a free-standing (111) film of 5 cation layers cut from cubic P-43m HfO2, bare, held to its symmetry | PBEsol on r²SCAN+rVV10 geometries (remark: not checked against measurements) | energy of the crystal that it was cut from relative to the bulk monoclinic (P21/c) phase 155.8 meV per cation
a free-standing (111) film of 2 cation layers cut from cubic P-43m ZrO2, bare | r²SCAN on r²SCAN+rVV10 geometries (remark: not checked against measurements) | energy of the crystal that it was cut from relative to the bulk monoclinic (P21/c) phase 112.2 meV per cation
M-phase (P21/c) Hf0.5Zr0.5O2 (001) film with 3 layers of metal ions and vacuum on both sides, Hf and Zr alternating from plane to plane, clean and uncapped | HSE06 on r²SCAN+rVV10 geometries (remark: not checked against measurements) | energy of the crystal that it was cut from relative to the bulk monoclinic (P21/c) phase 0.1 meV per cation